Simulation summary

PtNiSi (P3m1) (+3.6% uniaxial strain along [1-100]) was studied in HSEsol, where its electronic DOS in a window of about ±0.2 eV centered on the Fermi energy equals 0.299 states/eV per atom, its E(ε) − E(0) equals 6.272 meV atom⁻¹ and its uniaxial stress (+ tensile, − compressive) equals 4.010 GPa.